First-principles data

crystal & symmetry & system & functional & remark & result \\
\hline
bulk crystalline InF$_3$ & R-3c & etch reaction InF3(s) + 3 HI(g) → InI3(g) + 3 HF(g) & rev-vdW-DF2//r2SCAN+rVV10 & only r2SCAN+rVV10 has a lab check's verdict & overall ΔE per removed atom 0.17 eV \\
amorphous In-Ga-Zn oxide (In:Ga:Zn = 5:1:6) & - & O atom (bonded to 3 In and 2 Zn at 2.10 to 2.29 Å), defect-free, quenched sample 4 & r2SCAN with semicore states & such values missed their lab check; a learned potential made the glass & NQCC C_Q for ¹⁷O -1.40 MHz \\
otherwise H-covered Si(001)-2×1 with rebonded SB steps & - & reaction GaCl3(g) → GaCl2* + Cl* (dissociative adsorption) at the two atoms of the upper terrace's last dimer (bare Si and bare Si), 4.73 nm² cell & HSE06-D3(BJ)//r2SCAN+rVV10 with a ωB97M-V cluster correction & not checked against measurements & E$_{ads}$ before reaction (negative = bound) -1.76 eV; reaction energy relative to the separated reactants -2.91 eV \\
gas-phase reaction CrO2Cl2 → CrOCl2 + O & - & - & PBE0-D3(BJ) & - & initial-state Cr-O bond length for the ligand that is lost 1.536 angstrom; Σ(Wiberg-Mayer bond orders) to the leaving ligand 1.91; relaxed bond stiffness (inverse compliance) of the bond being cleaved 905 N/m; atoms-in-molecules (AIM) charge on the leaving ligand in the reactant -0.59 e; bond snapping energy (electronic, unrelaxed fragments) 401 kJ/mol \\
AlCpCl2 adsorbed on Al-terminated Al3Ti(110) & - & - & detailed balance with unit sticking on RPBE//rev-vdW-DF2 & the same calculation in rev-vdW-DF2 missed its lab check on binding energies & log10 k$_{des}$ (s⁻¹) at 200 °C 8.8; log10 k$_{des}$ (s⁻¹) at 300 °C 10.3; log10 k$_{des}$ (s⁻¹) at 400 °C 11.3 \\
Ru(0001) surface with a 1/4 ML p(2×2) oxygen adlayer in hcp hollow sites & - & surface O atom (bonded to 3 Ru, and to Hf of the adsorbate; 0.1 Å above the adsorbate-free surface's top heavy atom) beside intact adsorbed HfF4, θ = 0.99 nm⁻² & r2SCAN ΔSCF on r2SCAN+rVV10 geometries & its lab check passed, but had no case like this & Fermi-referenced O 1s XPS binding energy calibrated to a single measured peak 530.50 eV \\
aqueous cleavage of the Si-O bond of Si(OH)3-OAl(OH)3⁻ (a cluster model of a silicate of Al) by HF with H3O⁺ & - & microsolvated by 3 additional H2O, c(preassociated etchant) = 1 mol/L, associative path & ωB97M-V/SMD//B3LYP-D4 & this method missed its lab check; includes the metal's uptake of water; the metal may hold too few waters; forms with a further bridge, which can be much lower, were left out & relative electronic energy of intermediate 3 (adduct, separated reactants as zero) -83.0 kJ/mol; E$_{el}$(TS4, H transfer) − E$_{el}$(separated reactants) -81.7 kJ/mol; electronic energy of INT4 (adduct) relative to the separated reactants -112.9 kJ/mol; E$_{el}$(TS5, Si–O cleavage) − E$_{el}$(separated reactants) -97.6 kJ/mol; relative electronic energy of the product complex (separated reactants set to zero) -101.0 kJ/mol \\
α-quartz SiO2 & P3221 & C on Si's site next to P on Si's site, charge +1, C1 symmetry, local vibrational mode: the 3rd highest of 4, mainly a stretch of O-P & r2SCAN & its lab check passed, but had no case like this & harmonic wavenumber shift Δν for ¹⁸O-for-¹⁶O substitution at one oxygen atom 1.46 Å from the defect's phosphorus -31.8 1/cm \\
transition state for the gas-phase ligand-exchange reaction TaF$_5$ + Al(CH$_3$)$_3$ → Ta(CH$_3$)F$_4$ + Al(CH$_3$)$_2$F & - & step 2 of the 2-step path with 2S+1 = 1 & ωB97X-D3(BJ) & - & imag. freq. (abs. value) 100 1/cm; sum of Hirshfeld charges on the atoms of the first reactant -0.17 e \\
isolated Hf atom on defective free-standing ML GaS (one V_S, upper face) & - & - & rev-vdW-DF2 on r2SCAN+rVV10 geometries & not checked against measurements; assumes that the spin changes freely; leaving the opening costs more & ΔE‡ for passage through the sheet from the most stable site 3.48 eV \\
gas-phase dissociation SnHMe3 → SnHMe2 + CH3 & - & - & B2GP-PLYP-D3(BJ)//ωB97X-D3(BJ) & not checked against measurements & bond cleavage energy at 0 K 2.90 eV \\
amorphous TiO$_2$ with 4.1 OH/nm² & - & reaction O-H* + Ru(EtCp)(dmpd) → O-Ru(EtCp)* + Hdmpd (Ru(EtCp)(dmpd) = (2,4-dimethylpentadienyl)(ethylcyclopentadienyl)ruthenium), 10 Pa gas pressure, 1.46 nm² cell & transition-state theory on rev-vdW-DF2//r2SCAN+rVV10 & not checked against measurements; one patch of a glass that a learned potential made & E$_A$ (Arrhenius) for volatile product desorption at 250 °C 1.65 eV; log10 of the first-order rate constant for desorption of the gaseous product in s⁻¹ at 250 °C 4.5 \\